{"formula": "bare Mo(110)", "case": "MoOCl4 adsorbed on a full inhibitor layer of aniline (bound by aniline → C6H6N* + ½ H2; 2.6 per nm²), 1.54 nm² cell", "xc": "r2SCAN+rVV10", "remark": "not checked against measurements; the adsorbed precursor is ionized, so this holds only at about one per cell", "adsorption energy of the intact molecule, negative when bound [eV]": -2.67}
{"formula": "amorphous Al₂O₃ surface with an OH density of 7.2 nm⁻²", "case": "trimethylaluminium adsorbed on a full inhibitor layer of bis(dimethylamino)dimethylsilane (bound by SiMe2(NMe2)2 + H* → SiC4H12N* + C2H7N; 1.8 per nm²), cell footprint 1.11 nm²", "xc": "r2SCAN+rVV10", "remark": "not checked against measurements; one patch of a glass that a learned potential made; the slab has a lower form", "adsorption energy of the intact molecule, negative when bound [eV]": -1.70}
{"formula": "amorphous SiO2 with 4.1 OH per nm²", "case": "bis(ethylcyclopentadienyl)ruthenium adsorbed on a full inhibitor layer of CF3COOH (bound by CF3COOH + OH* → C2O2F3* + H2O; 3.4 per nm²), 1.45 nm² cell", "xc": "optB88-vdW//r2SCAN+rVV10", "remark": "not checked against measurements; crowded by its periodic images; one patch of a glass that a learned potential made; the slab has a lower form", "adsorption energy of the intact molecule, negative when bound [eV]": -0.98}
{"formula": "β-Si₃N₄(0001) with surface group densities of 6.0 nm⁻² (OH) and 6.0 nm⁻² (NH)", "case": "bis(acetylacetonato)dioxomolybdenum adsorbed, cell footprint 1.50 nm²", "xc": "r2SCAN+rVV10", "remark": "not checked against measurements; the slab has a lower form", "adsorption energy of the intact molecule, negative when bound [eV]": -1.39}
{"formula": "W (110), bare", "case": "tricarbonyl(trimethylenemethane)ruthenium adsorbed on a full inhibitor layer of (dimethylamino)trimethylsilane (bound by SiMe3(NMe2) → SiC5H14N* + ½ H2; 2.0 per nm²), cell footprint 1.48 nm²", "xc": "rev-vdW-DF2//r2SCAN+rVV10", "remark": "not checked against measurements; it binds more strongly between the inhibitors", "adsorption energy of the intact molecule, negative when bound [eV]": -0.29}
{"formula": "Ru (0001), bare", "case": "(cyclopentadienyl)tris(dimethylamido)hafnium adsorbed on a full inhibitor layer of methanethiol (bound by MeSH → CH3S* + ½ H2; 6.3 per nm²), less one molecule per cell,, cell footprint 1.57 nm²", "xc": "rev-vdW-DF2//r2SCAN+rVV10", "remark": "not checked against measurements", "adsorption energy of the intact molecule, negative when bound [eV]": -0.60}
{"formula": "bare Cu(111)", "case": "(cyclopentadienyl)tris(dimethylamido)hafnium adsorbed on a full inhibitor layer of butylamine (bound by BuNH2 → C4H10N* + ½ H2; 6.1 per nm²), less one molecule per cell,, 1.48 nm² cell", "xc": "rev-vdW-DF2//r2SCAN+rVV10", "remark": "not checked against measurements", "adsorption energy of the intact molecule, negative when bound [eV]": -0.49}
{"formula": "amorphous HfO₂ surface with an OH density of 6.7 nm⁻²", "case": "tetrakis(ethylmethylamido)hafnium adsorbed on a full inhibitor layer of aniline (bound by aniline + OH* → C6H6N* + H2O; 4.2 per nm²), less one molecule per cell,, cell footprint 1.19 nm²", "xc": "r2SCAN+rVV10", "remark": "not checked against measurements; crowded by its periodic images; one patch of a glass that a learned potential made", "adsorption energy of the intact molecule, negative when bound [eV]": -0.98}
{"formula": "Si(100)-(2×1):H with one H per dimer atom", "case": "butanal adsorbed, cell footprint 1.18 nm²", "xc": "r2SCAN+rVV10", "remark": "not checked against measurements", "adsorption energy of the intact molecule, negative when bound [eV]": -0.34}
{"formula": "bare TiN(100)", "case": "bis(ethylcyclopentadienyl)ruthenium adsorbed on a full inhibitor layer of butylamine (bound by BuNH2 → C4H10N* + ½ H2; 5.6 per nm²), less one molecule per cell,, 1.78 nm² cell", "xc": "optB88-vdW//r2SCAN+rVV10", "remark": "not checked against measurements", "adsorption energy of the intact molecule, negative when bound [eV]": -1.14}